Q: What does r2SCAN give for Ti4W5 in I4/mmm (+3.6% uniaxial strain along [100])?
A: The lattice constant c is 3.128 Å, the density is 12.54 g/cm³, the average nearest-neighbor distance is 2.710 Å, the shortest W–neighbor distance in the first coordination shell is 2.693 Å, the distance from W to its farthest first-shell neighbor is 3.144 Å and the strain averaged over the two transverse directions is -1.112 %.

Task: estimate the HSE06 result for CsCuF6 in R-3 (+0.5% biaxial strain in the (10-10) plane).
Answer: lattice constant c 8.010 Å, density 3.567 g/cm³, average nearest-neighbor distance 1.930 Å, shortest F–neighbor distance in the first coordination shell 1.752 Å, distance from F to its farthest first-shell neighbor 1.752 Å and lattice strain perpendicular to the (10-10) planes -0.358 %

Measurements on N2 (face-centred cubic, Pa-3) find a density of 1.026 g/cm³ (single crystal).
Task: estimate the rev-vdW-DF2 result for N in P42/mnm.
Answer: lattice constant c 5.235 Å, density 1.140 g/cm³ and average nearest-neighbor distance 1.111 Å

Q: What does r2SCAN give for CuInSn2O6 in R3 (+2% uniaxial strain along [11-20])?
A: The lattice constant c is 14.64 Å, the density is 6.803 g/cm³, the average nearest-neighbor distance is 2.051 Å, the shortest In–neighbor distance in the first coordination shell is 2.136 Å, the distance from In to its farthest first-shell neighbor is 2.305 Å and the strain averaged over the two transverse directions is -0.713 %.

Task: estimate the PBEsol result for SrAu3Ga in I4mm (remark: doubtful).
Answer: lattice constant c 10.62 Å

Q: What does PBEsol give for CsTiI3 in P63/mmc (ε_biax = -1% in the (10-10) plane)?
A: The lattice constant c is 6.227 Å, the density is 5.157 g/cm³, the average nearest-neighbor distance is 3.045 Å, the shortest Cs–neighbor distance in the first coordination shell is 3.902 Å, the distance from Cs to its farthest first-shell neighbor is 4.115 Å and the lattice strain perpendicular to the (10-10) planes is 0.829 %.

Q: What does r2SCAN give for Ni6SiGe in P4/mmm (ε_[100] = -1%, uniaxial)?
A: The lattice constant c is 7.025 Å, the density is 8.795 g/cm³, the average nearest-neighbor distance is 2.442 Å, the shortest Si–neighbor distance in the first coordination shell is 2.432 Å, the distance from Si to its farthest first-shell neighbor is 2.467 Å and the strain averaged over the two transverse directions is 0.351 %.

Q: What does HSE06 give for Mg2SeS in P-4m2 (ε_[100] = -1%, uniaxial)?
A: The lattice constant c is 5.835 Å, the density is 2.728 g/cm³, the average nearest-neighbor distance is 2.487 Å, the shortest Se–neighbor distance in the first coordination shell is 2.551 Å, the distance from Se to its farthest first-shell neighbor is 2.554 Å and the strain averaged over the two transverse directions is 0.333 %.